DFT results

silver gallium diselenide (#31) / r²SCAN+rVV10 / density of electronic states at ε_F 0.024 per eV per atom
BaTe3O8 (#15) / r2SCAN meta-GGA / d_NN(Te–O) 1.85 Å / d_NN(Ba–O) 2.62 Å
Ru3Sm2Si5 (#128) / r2SCAN meta-GGA / number of 5d electrons per samarium atom in filled states 2.4 / DOS-weighted average of E − E_F over occupied Sm 5d states -2.80 eV / number of 4d electrons per ruthenium atom in filled states 7.5 / DOS-weighted average of E − E_F over occupied Ru 4d states -2.84 eV / number of 3p electrons per silicon atom in filled states 2.7 / DOS-weighted average of E − E_F over occupied Si 3p states -3.81 eV
Al9NiBa (#194) / r2SCAN meta-GGA / interband ε_2 at 0.5 eV 73 / interband ε_2 at 0.75 eV 75 / interband ε_2 at 1 eV 56 / interband ε_2 at 1.25 eV 58 / interband ε_2 at 1.5 eV 45 / interband ε_2 at 2 eV 35